Simulation summary

r²SCAN gives Y2Fe2C3 (space group C2/m) a formation energy of -0.23 eV per atom. r²SCAN gives Ca8P5Br (space group I-4, No. 82) a formation energy of -1.47 eV per atom. r²SCAN+rVV10 gives KZrCl14 (space group P1) a formation energy of -1.02 eV per atom. r²SCAN gives AgAu14Ga (space group Amm2, No. 38) a formation energy of -0.02 eV per atom. r²SCAN+rVV10 gives Ra3ThSe7 (space group Imm2, No. 44) a formation energy of -1.85 eV per atom. r²SCAN gives Na2PtRh2O6 (space group C2/m, No. 12) a formation energy of -1.17 eV per atom. r²SCAN predicts that Sr6Ga2Al (space group Immm, No. 71) has a formation energy of -0.24 eV per atom. r²SCAN gives HgCrNpO6 (space group C2/c) a formation energy of -2.08 eV per atom. r²SCAN predicts that Sr5InGa2 (space group I4/mcm, No. 140) has a formation energy of -0.43 eV per atom. r²SCAN predicts that TaIrAu (space group Imm2, No. 44) has a formation energy of -0.37 eV per atom. r²SCAN gives Ca2Zn4AlSi3 (space group P-4m2, No. 115) a formation energy of -0.34 eV per atom. r²SCAN predicts that Cm2O2(CN2) (space group P-3m1) has a formation energy of -2.18 eV per atom. r²SCAN predicts that LaY3B24 (space group P4/mmm, No. 123) has a formation energy of -0.50 eV per atom. r²SCAN gives Fr3(SO4)2 (space group C2/m, No. 12) a formation energy of -1.77 eV per atom. r²SCAN+U gives La2MnRhO6 (space group C2/m, No. 12) a formation energy of -2.72 eV per atom. r²SCAN+U gives PbCo3(CO3)4 (space group R32) a formation energy of -1.50 eV per atom. r²SCAN+rVV10 predicts that FrBiO2 (space group C2/c, No. 15) has a formation energy of -1.46 eV per atom. r²SCAN gives Zr3MnAl3Si2 (space group P-62m, No. 189) a formation energy of -0.61 eV per atom. r²SCAN+rVV10 predicts that CeHg2I8 (space group C2/m, No. 12) has a formation energy of -0.71 eV per atom. r²SCAN gives Sc2PdPtGa4 (space group Amm2, No. 38) a formation energy of -0.87 eV per atom. r²SCAN+rVV10 predicts that Rb3Y2NpSe6 (space group C2/m, No. 12) has a formation energy of -1.96 eV per atom. r²SCAN+rVV10 gives C15H15F3O (space group P21, No. 4) a formation energy of -0.26 eV per atom. r²SCAN gives Na7Al3O8 (space group P-1, No. 2) a formation energy of -2.37 eV per atom. r²SCAN gives VMnPd2 (space group P4/mmm, No. 123) a formation energy of -0.40 eV per atom. r²SCAN+rVV10 gives TbScSb (space group P4/nmm, No. 129) a formation energy of -1.03 eV per atom. r²SCAN predicts that MgTi5N6 (space group C2/m, No. 12) has a formation energy of -1.83 eV per atom. r²SCAN+rVV10 gives Ba2EuTe3 (space group P-3m1, No. 164) a formation energy of -2.05 eV per atom. r²SCAN predicts that RbKGa2Pb2 (space group P4mm) has a formation energy of -0.21 eV per atom. r²SCAN predicts that CoNi6Al (space group P4/mmm, No. 123) has a formation energy of -0.20 eV per atom. r²SCAN+rVV10 gives SrAg2IrBr8 (space group P2/m, No. 10) a formation energy of -0.86 eV per atom. r²SCAN gives Ba3Cu4Si2 (space group C2/m) a formation energy of -0.23 eV per atom. r²SCAN predicts that BaPb2F6 (space group C2/m, No. 12) has a formation energy of -3.00 eV per atom.